Q: What does r2SCAN give for Gd4O4Se3 (Amm2, orthorhombic)?
A: The maximum local magnetic moment is 6.86 Bohr magnetons, the μ0M is 0.00 T and the min(E_non-FM) − EFM is -6 meV per magnetic atom.

Task: estimate the r2SCAN result for PdSi15C16 (I-42m, tetragonal).
Answer: maximum local magnetic moment 0.38 Bohr magnetons, μ0M 0.00 T and min(E_non-FM) − EFM -16 meV per magnetic atom

Q: What does r2SCAN+U give for NaGe2VO6 (C2/c, monoclinic)?
A: The maximum local magnetic moment is 1.52 Bohr magnetons, the μ0M is 0.00 T and the min(E_non-FM) − EFM is -3 meV per magnetic atom.

Q: What does r2SCAN give for LiFe6Ge5 (R-3m, rhombohedral)?
A: The maximum local magnetic moment is 2.54 Bohr magnetons, the μ0M is 0.01 T, the modulus of the electron spin polarization P(EF) is 10 % and the min(E_non-FM) − EFM is -33 meV per magnetic atom.

Q: What does r2SCAN give for CaMn2F6 (P-31m, trigonal) (remark: the magnetic order is undecided)?
A: The maximum local magnetic moment is 4.25 Bohr magnetons, the μ0M is 0.93 T and the min(E_non-FM) − EFM is 0.0 meV per magnetic atom.

Q: What does r2SCAN+U give for Ca16Cr15VO48 (P-1, triclinic) (remark: the magnetic order is undecided)?
A: The maximum local magnetic moment is 2.19 Bohr magnetons and the μ0M is 0.04 T.

Q: What does r2SCAN give for NbCo4Ga3 (Im-3m, cubic)?
A: The maximum local magnetic moment is 1.10 Bohr magnetons, the μ0M is 0.00 T, the modulus of the electron spin polarization P(EF) is 0.00 % and the min(E_non-FM) − EFM is -13 meV per magnetic atom.

Task: estimate the r2SCAN result for CoNiSb2 (P-3m1, trigonal) (remark: the magnetic order is undecided).
Answer: maximum local magnetic moment 0.52 Bohr magnetons, μ0M 0.00 T, modulus of the electron spin polarization P(EF) 0.00 % and min(E_non-FM) − EFM -4 meV per magnetic atom